Computed values

In6AlAs6Sb [R3m], at 4 GPa by DFT-PBEsol (remark: without LO-TO splitting) => highest Γ-point phonon frequency 366 cm^-1
CuZn2Ga [Pmm2] by PET-OMAD-S (machine-learned potential) (remark: without LO-TO splitting) => highest Γ-point phonon frequency 220 cm^-1